DFT results

epsilon-Co3N | r²SCAN | thermal pressure coefficient along the a axis at 300 K: 5.4 MPa/K | thermal pressure coefficient along the b axis at 300 K: 5.4 MPa/K | thermal pressure slope ∂P_th/∂T along c at 300 K: 5.8 MPa/K